Q: What does r2SCAN+rVV10 on rescaled r2SCAN geometries give for the bound He–vacancy pair, with the vacancy on the Ta site, in trigonal Ta2N (ditantalum nitride) (P-31m) (He coordinated by 3 N, vacancy formation energy included, He referenced to He gas and removed Ta to elemental Ta) (remark: not checked against measurements)?
A: The energy of solution ΔE_sol (ZPE not included) is 3.63 eV and the E_sol incl. r2SCAN ZPE is 3.73 eV.

Task: estimate the optB86b-vdW on r2SCAN geometries result for Ga on N's site in TaN (P-62m) (remark: not checked against measurements; may not be converged with the cell's size).
Answer: Ga impurity formation energy, referenced to bulk Ga and N2 7.79 eV